DFT results

| crystal | case | functional | remark | core-level Hf 4f7/2 binding energy (from the vacuum level of the adsorbate-free surface, calibrated to one measured line) [eV] |
|---|---|---|---|---|
| HfO2(001) (monoclinic, fluorinated, bridging F: 7.6 nm⁻²) | surface Hf atom (bonded to 4 O and 2 F, and to F of the adsorbate; 0.9 Å below the adsorbate-free surface's top heavy atom) beside reacted HF (split into F (on Hf) and H (on O)), surface coverage 0.95 nm⁻² | HSE06 ΔSCF on r2SCAN+rVV10 geometries | its lab check passed, but had no case like this; one of several forms of this termination; the surface is metastable, as it has a lower form; its calibration, in a metal, may not carry over; other products may be lower; less sure for a transition metal in a compound | 23.12 |